DFT results

Mg2NiGe2 in C2/m, (001) surface, no spin by DFT-r2SCAN → surface energy 0.87 J/m²
V2Si in No. 140 by DFT-r2SCAN → density 5.49 g/cm³, energy above competing phases 112 meV/atom, cohesive energy 5.14 eV/atom, states at Fermi level 0.82 per eV per atom; vs observed: V2Si (phase not stated): density = 5.48 g/cm³ (288 to 298 K)
Ba5Al5Sn in No. 187 by DFT-r2SCAN → formation energy -0.44 eV per atom
La4Sn3 in I-43d by r2SCAN+rVV10 → density 6.45 g/cm³, energy above competing phases -20 meV/atom, cohesive energy 4.84 eV/atom, states at Fermi level 0.05 per eV per atom
BaZn2O3 in No. 71, interstitial sodium atom by a hydrogen-like model (on r2SCAN's band mass) (remark: a hydrogen-like estimate) → defect's donor level, below the conduction-band bottom 0.01 eV, defect's deepest level, from the nearer band edge 0.01 eV
Mg2TeSe in No. 160, arsenic at the tellurium position by the study of a defect (r2SCAN+rVV10, against HSE06's band edges) → defect's formation energy in mid-gap, under the growth that favours it 0.81 eV
Li4F3 in P4/nmm by DFT-r2SCAN → mean surface energy of the equilibrium shape 0.26 J/m², share of the equilibrium shape on its main form of face 55 %, flatness of the equilibrium shape 2.93, elongation of the equilibrium shape 1, formation energy of a 5 nm particle -2.603 eV per atom
Mn3Ga4 in P4/mmm by DFT-r2SCAN → largest atomic moment 3.48 μB, magnetisation 0.38 T, size of the spin polarisation at Fermi level 12 %, lead of parallel spins over the best other order -4 meV per magnetic atom
AgZnGaSe3 in C2221 by r2SCAN+rVV10 → density 5.59 g/cm³, energy above competing phases 13 meV/atom, cohesive energy 3.27 eV/atom
Li2HgSnTe4(101) surface in No. 121 by r2SCAN+rVV10 → ionization energy 5.37 eV
AgCd2AlS4 in No. 121 by DFT-HSE06 → calculated least direct gap 2.50 eV, calculated band gap with spin-orbit coupling 2.46 eV
LuAlO3 in P63cm by an estimate of Ce³⁺'s light (r2SCAN+U ΔSCF and a learned potential's force constants) → estimated Stokes shift of Ce³⁺ 0.17 eV, estimated width of each of Ce³⁺'s two emission bands at 300 K 175 meV
Zr4CN3 in No. 12 by r2SCAN, for its lowest face → surface energy 1.63 J/m², work function 2.36 eV
Ag2GeSeS2 in Cmc21, neutral Ag vacancy by r2SCAN+rVV10 → change of the net moment by a vacancy 0.00 μB
Ca2Cu3Ge5(101) surface in No. 72 by DFT-r2SCAN → surface energy 0.74 J/m²
SmAuPb(0001) surface in No. 194 by DFT-r2SCAN (remark: perhaps lowered by a distortion) → surface energy 0.72 J/m²